First-principles data

| Crystal | Space group | Functional | Average of the 4 shortest interatomic distances from the Pt site [angstrom] |
|---|---|---|---|
| Pt4WNb3Si4 | Pm | DFT (PBEsol) | 2.424 |